[harmonic transition-state theory on rev-vdW-DF2] reaction Ir(cod)(Cp)* → Ir(cyclo[CCH2CH2CHCHCH2CH2CH])(Cp)* + H* on Ir(211) precovered with 1.6 (Cp) per nm², 1.82 nm² cell, cod: 1,5-cyclooctadiene (remark: this method missed its lab check on clean surfaces' barriers; the barrier may be far too high, as the path may not begin at the reactant's lowest pose; any barrier to entering the layer is left out; may be too fast, as any rise to the separated fragments isn't counted): log10(reaction probability per collision from the gas) at 300 °C, site blocking by the layer ignored = 0.0
[harmonic transition-state theory on optB88-vdW//rev-vdW-DF2] reaction (CH3)3CNH2* → CH3C(CH2)(CH3)NH2* + H* on Ru(0001) precovered with 1.3 DMPD per nm², 1.59 nm² cell, dmpd: 2,4-dimethylpentadienyl (remark: the same calculation in rev-vdW-DF2 missed its lab check on clean surfaces' barriers; any barrier to entering the layer is left out; may be too fast, as any rise to the separated fragments isn't counted): log10(reaction probability per collision from the gas) at 300 °C, site blocking by the layer ignored = -0.1